Computed values

With DFT-PBEsol, we obtain for YAu8Al4 (P-1) a density of states within about 0.4 eV of the Fermi level of 0.341 states/eV per atom.
With vdW-DF3-opt2, we obtain for Ta2Co (I4/mcm) a density of states within about 0.4 eV of the Fermi level of 0.926 states/eV per atom.
Calculations on yttrium at the barium position (YBa) (10-fold site) in Ba3AlO5 (I4/mcm) (1 in 24) with r²SCAN+SOC yield a density of states within about 0.4 eV of the Fermi level of 0.772 states/eV per atom.
Calculations on a neutral carbon vacancy (Vac(C)) (next to 5 Ta and 1 Ti) in Ta3TiVC5 (I4mm) (50-atom cell) with hybrid DFT (HSE06) yield a density of states within about 0.4 eV of the Fermi level of 0.296 states/eV per atom.
With DFT-PBEsol, we obtain for a 2D sheet of Sn3CuO4 a density of states within about 0.4 eV of the Fermi level of 0.133 states/eV per atom.
Calculations on Hf2ZrC3 (C2/m) with DFT-PBEsol yield a density of states within about 0.4 eV of the Fermi level of 0.153 states/eV per atom.
Calculations on Mn2Co5 (C2/m) with SOGGA yield a density of states within about 0.4 eV of the Fermi level of 1.328 states/eV per atom, a spin polarisation near the Fermi level of -31.20 % and a largest spin moment on one atom of 1.609 μB.
Calculations on V6Cr5Al (Immm) with AM05 yield a density of states within about 0.4 eV of the Fermi level of 0.939 states/eV per atom.
Calculations on Sr2Au3Ag (Cm) with optPBE-vdW yield a density of states within about 0.4 eV of the Fermi level of 0.323 states/eV per atom.
With DFT (LDA), we obtain for VSn2NbS8 (P2/m) a density of states within about 0.4 eV of the Fermi level of 0.350 states/eV per atom, a spin polarisation near the Fermi level of 45.66 % and a largest spin moment on one atom of 1.325 μB.
With r²SCAN+SOC, we obtain for zinc at the gold position (ZnAu) in Sc4Ir2Au (R-3m) (1 in 4) a density of states within about 0.4 eV of the Fermi level of 0.538 states/eV per atom.
Calculations on a neutral molybdenum antisite on the germanium site (MoGe) (site 3 of 3) in ordered MoGe0.75Si1.25 (P4mm) (48-atom cell) with hybrid DFT (HSE06) yield a density of states within about 0.4 eV of the Fermi level of 0.175 states/eV per atom.
Calculations on iron at the gold position (FeAu) in Ni4AuS8 (F-43m) (1 in 4) with DFT (r2SCAN) yield a density of states within about 0.4 eV of the Fermi level of 0.491 states/eV per atom.
With hybrid DFT (HSE06), we obtain for CaMg3Zn8 (Cm) a density of states within about 0.4 eV of the Fermi level of 0.266 states/eV per atom.
With DFT (r2SCAN), we obtain for TaRhNi4 (F-43m) a density of states within about 0.4 eV of the Fermi level of 1.033 states/eV per atom.
Calculations on tungsten at the plutonium position (WPu) in C15 PuIr2 (1 in 8) with DFT-PBEsol yield a density of states within about 0.4 eV of the Fermi level of 2.058 states/eV per atom, a spin polarisation near the Fermi level of 61.31 %, a net spin moment of the cell of 32.47 μB and a largest spin moment on one atom of 4.693 μB.
Calculations on a neutral hafnium antisite on the copper site (HfCu) (13-fold site) in ordered Hf0.5Ti1.5Cu (P4mm) (24-atom cell) with OFR2 yield a density of states within about 0.4 eV of the Fermi level of 0.914 states/eV per atom.
Calculations on a neutral Ga-on-Y antisite (next to 1 Ga, 12 Ni and 3 Y) in Y3Ni8Ga (Cm) (36-atom cell) with DFT-PBEsol (remark: doubtful: it relaxed to a cell whose proportions differ from the given one's by over 8%) yield a density of states within about 0.4 eV of the Fermi level of 0.793 states/eV per atom.
Calculations on mercury at the aluminum position (HgAl) in MgZnGaAl2 (I4mm) (1 in 10) with AM05 yield a density of states within about 0.4 eV of the Fermi level of 0.244 states/eV per atom.
With DFT (r2SCAN), we obtain for a neutral Cu interstitial in YCu3P2 (P-1) (24-atom cell) (remark: doubtful: this method may have relaxed the cell to another structure than the given one) a density of states within about 0.4 eV of the Fermi level of 0.181 states/eV per atom.
With DFT (r2SCAN), we obtain for a neutral calcium vacancy (VCa) in CaYNi2As2 (P-3m1) (24-atom cell) a density of states within about 0.4 eV of the Fermi level of 0.668 states/eV per atom.
Calculations on IrNi6Ag5 (Immm) with DFT-PBEsol yield a density of states within about 0.4 eV of the Fermi level of 1.280 states/eV per atom, a spin polarisation near the Fermi level of -28.38 % and a largest spin moment on one atom of 0.518 μB.
With TM, we obtain for zinc at the silver position (ZnAg) in AgCuGa4 (P4/mmm) (1 in 4) a density of states within about 0.4 eV of the Fermi level of 0.301 states/eV per atom.
Calculations on a neutral gallium vacancy (VGa) (4-fold site) in Ga3S4 (I4_1/amd) (28-atom cell) with DFT (r2SCAN) yield a density of states within about 0.4 eV of the Fermi level of 0.129 states/eV per atom.
Calculations on NbTeS (P2/m) with r²SCAN+D3(BJ) yield a density of states within about 0.4 eV of the Fermi level of 0.512 states/eV per atom and an energy of mixing from NbTe2 and NbS2 in the P-3m1 structure of -5.943 meV/atom.
Calculations on ScAgCuIn (F-43m) with vdW-DF2 yield a density of states within about 0.4 eV of the Fermi level of 0.397 states/eV per atom.
Calculations on palladium at the silicon position (PdSi) in tantalum disilicide (P3_212) (1 in 18) with DFT (r2SCAN) yield a density of states within about 0.4 eV of the Fermi level of 0.286 states/eV per atom.
Calculations on a neutral yttrium antisite on the gallium site (YGa) in CaYPd4Ga2 (P-6m2) (32-atom cell) with DFT (r2SCAN) yield a density of states within about 0.4 eV of the Fermi level of 0.478 states/eV per atom.
Calculations on ordered Ta0.375Nb0.625N (P3m1) with DFT-PBEsol yield a density of states within about 0.4 eV of the Fermi level of 0.130 states/eV per atom.
With HSEsol, we obtain for iridium at the cobalt position (IrCo) in Sc3CoAl5 (Amm2) (1 in 4) a density of states within about 0.4 eV of the Fermi level of 0.355 states/eV per atom.
Calculations on molybdenum at the tantalum position (MoTa) in ScTaRuIr (F-43m) (1 in 8) with AM05 yield a density of states within about 0.4 eV of the Fermi level of 0.845 states/eV per atom.
Calculations on neutral interstitial argon (Ar(i)) in Zr3S (P1) (32-atom cell) with DFT-PBEsol yield a density of states within about 0.4 eV of the Fermi level of 0.776 states/eV per atom.